- AgGaTeS (space group Cc), (20-1) surface: r²SCAN+rVV10 E_surf 0.47 J m⁻²
- CsCuTe4 (space group P212121): r²SCAN+rVV10, Reuss's bound at 300 K r2SCAN Reuss-averaged bulk modulus at 300 K 14.7 GPa